Simulation summary

- a free-standing (100) film of 4 cation layers cut from polar orthorhombic (Pca21) HfO2, polar axis c, with 2 H2O taken up on each face per 25 Å² cell: r2SCAN+rVV10 (remark: not checked against measurements) mean surface M–(μ_2-O) bond distance 2.01 Å, mean QTAIM charge of surface O with 2 nearest-neighbour cations -1.26 e